| crystal | method | remark | hopping activation energy on the upper side of the step, on the terrace [eV] | hopping activation energy along the base of the step [eV] | downhill hopping barrier across the step, from the upper edge [eV] | additional step-edge barrier for hopping down, taken as descent saddle energy minus terrace saddle energy [eV] | Ea for step descent by exchange (initial state at the upper step edge) [eV] | Ehrlich–Schwoebel barrier for exchange (step-descent saddle energy minus terrace saddle energy) [eV] |
|---|---|---|---|---|---|---|---|---|
| single Ir adatom at a close-packed step on the Nb(110) surface | RPBE | the same calculation in r2SCAN+rVV10 missed its lab check on barriers; the adatom is metastable, as it's lower once it enters or rearranges the surface; the slab's magnetism may be an artefact | 0.540 | 0.537 | 1.375 | 0.909 | 0.560 | 0.094 |
| Cr/Rh(111) (single adatom, B step, triangular microfacet) | PBEsol | the same calculation in r2SCAN+rVV10 missed its lab check on barriers; the search for paths was incomplete; a saddle lies slightly off the traced path | 0.179 | 0.261 | 0.546 | 0.462 | 0.199 | 0.115 |
| Sn/Ag(111) (single adatom, B step, triangular microfacet) | r2SCAN+rVV10 | this method missed its lab check on barriers; the adatom is metastable, as it's lower once it enters or rearranges the surface | 0.029 | 0.344 | 0.556 | 0.536 | 0.000 | -0.020 |
| single Bi adatom at a close-packed step on the Mo(110) surface | PBEsol | the same calculation in r2SCAN+rVV10 missed its lab check on barriers | 0.513 | 0.409 | 0.832 | 0.568 | 1.039 | 0.774 |
| single Rh adatom at a close-packed step on the Au(100) surface | RPBE | the same calculation in r2SCAN+rVV10 missed its lab check on barriers; the adatom is metastable, as it's lower once it enters or rearranges the surface; functionals disagree on its spin | 1.062 | 0.570 | 1.183 | 0.066 | 0.287 | -0.830 |
| Ag/Pd(111) (single adatom, B step, triangular microfacet) | r2SCAN+rVV10 | this method missed its lab check on barriers; the slab's magnetism may be an artefact | 0.078 | 0.374 | 0.543 | 0.515 | 0.408 | 0.380 |
| a single Ni adatom at a B step (with a triangular microfacet) of Zr(0001) | PBEsol | the same calculation in r2SCAN+rVV10 missed its lab check on barriers; the adatom is metastable, as it's lower once it enters or rearranges the surface | 0.191 | 0.078 | 1.350 | 1.163 | 0.241 | 0.054 |
| isolated Zr adatom on Ir(111) at an A step (square microfacet) | PBEsol | the same calculation in r2SCAN+rVV10 missed its lab check on barriers | 0.397 | 0.610 | 0.844 | 0.613 | 0.848 | 0.616 |